1. YPt2Sn in P63/mmc, no. 194: PBEsol average DOS within approximately ±0.2 eV of the Fermi level 0.443 states/eV per atom
2. BaZn2Bi2 in I4/mmm, no. 139, uniaxial strain ∥ [110]: +0.5%: r2SCAN calculated electronic band gap 0.00 eV
3. Ti3Sn in Pm-3m, no. 221, (110) plane strained biaxially by +1.2%: PET-OMat-S (machine-learned potential) volume per atom 18.3 Å^3/atom
4. orthorhombic cesium lead bromide in Pnma, no. 62, (010) plane strained biaxially by -1.5%: r2SCAN distance from Pb to its farthest first-shell neighbor 3.221 angstrom, lattice strain Δd/d0 of the (010) planes 1.316 %
5. Co6Mg3Al2Si in Immm, no. 71: HSEsol calculated electronic band gap 0.00 eV
6. W6Cu7 in R-3m: r2SCAN C33 458.9 GPa, C44 98.22 GPa, Poisson's ratio νH in the Hill approximation 0.357, vL (polycrystal) 4.963 km/s, speed of sound (shear waves, polycrystal) 2.343 km/s, Debye characteristic temperature from elastic data 331.9 K
7. MnPd3Cu4 in Immm, no. 71: r2SCAN volume per atom 13.3 Å^3/atom
8. PbGeSi4N8 in I-4, +3% shear strain between [100] and [001]: PBEsol (remark: doubtful) hole effective mass mh* harmonically averaged over directions 1.389 mₑ
9. FeCu3Ni3 in R3m, no. 160: r2SCAN (remark: doubtful: it includes the strain energy of another functional's geometry) E_form 0.04 eV atom⁻¹
10. CoNi2Ag3Al6 in Pm, no. 6: PBEsol length of lattice vector a 6.911 angstrom, lattice parameter b 2.893 angstrom, unit cell dimension c 8.689 angstrom, volumetric mass density 6.682 g/cc, avg. NN distance rNN 2.524 angstrom, conventional unit cell angle β 108.8 °
11. Cu3AsSe4 in I-42m, no. 121, +1.5% biaxial (110) strain at constant perpendicular cell length: r2SCAN avg. NN distance rNN 2.416 angstrom, shortest Se–neighbor distance in the first coordination shell 2.403 angstrom, distance from Se to its farthest first-shell neighbor 2.485 angstrom
12. C28H16N2 in C2/c, no. 15, applied [010]–[001] shear of +3.6%: r2SCAN+D3(BJ)-ATM strain energy 0.076 meV per atom, stress in shear 0.072 GPa